Calculated properties

NiAl5 (P-3m1), (11-20) surface, 7.0 Å film by r2SCAN => workfunction 4.23 eV
Au6Sn2Bi (C2/c), (001) facet, 7.0 Å thick film by PBEsol => surface energy γ 0.50 J/m2
SnGe13 (Imm2), neutral Ge monovacancy (site 3 of 7), supercell size: 28 atoms by HSE06 (remark: doubtful: a label or description may not fit the structure that was computed) => electronic DOS in a window of about ±0.4 eV centered on the Fermi energy 0.179 states/eV per atom
TaPt5 (Cmmm), (010) facet, 11.8 Å thick film by PBEsol => surface energy γ 1.87 J/m2
AuGaTe3 (P-1) by PET-OMat-S+D3(BJ) (machine-learned potential) => formation enthalpy -0.11 eV/atom
Mg3Au2In (Pmc2_1) by PBEsol => electronic DOS in a window of about ±0.4 eV centered on the Fermi energy 0.299 states/eV per atom, isotropic shear modulus μ (Hill approximation) 19.48 GPa, VRH-averaged elastic modulus E 52.79 GPa, Poisson's ratio (Hill) 0.355, isotropic aggregate VP 3.226 km s⁻¹, transverse sound velocity vt of the polycrystalline aggregate 1.530 km s⁻¹
Cd4HgS4Se (Imm2), (010) facet, 8.3 Å thick film by optB88-vdW => conduction band minimum below the vacuum level 4.62 eV
TiFe4Zn (F-43m) by r2SCAN (remark: doubtful) => lattice parameter along the a axis 6.763 Å
MnCoZn2 (I4/mmm), (100) surface, 7.3 Å film by PBEsol => electronic DOS in a window of about ±0.2 eV centered on the Fermi energy 0.462 states/eV per atom, spin polarization around the Fermi energy -20.99 %, maximum local spin moment 3.551 Bohr magnetons
Hf2ZrS4Se2 (P-3m1), neutral Zr-on-Hf antisite, 36-atom cell by OFR2 => theoretical widest band gap in the vicinity of the Fermi level 0.281 eV, theoretical HOMO-LUMO gap 0.281 eV
CdSn4Te5 (I4/m) by PET-OMAD-S (machine-learned potential) => formation enthalpy -0.29 eV/atom
M-type GdTaO4 (C2/c), F substituting for O (4-fold site), 1 in 16 by PBEsol => total spin moment per cell 27 Bohr magnetons, maximum local spin moment 6.780 Bohr magnetons
V3Mo (Fm-3m), W substituting for Mo, 1 in 8 by r2SCAN+D3(BJ) => electronic DOS in a window of about ±0.4 eV centered on the Fermi energy 1.325 states/eV per atom
Ba4GeBr4 (C2/m), neutral Ge antisite on the Br site (5-fold site), 27-atom cell, chemical potentials of the pure elements by PET-OMat-S (machine-learned potential) => formation energy 4.36 eV
HfTi3O8 (Cm), neutral Ti interstitial, 36-atom cell by HSE06 => theoretical widest band gap in the vicinity of the Fermi level 3.146 eV, theoretical HOMO-LUMO gap 0.876 eV
Rh4Ni3PtGe4 (P-43m) by PBEsol => formation enthalpy -0.35 eV/atom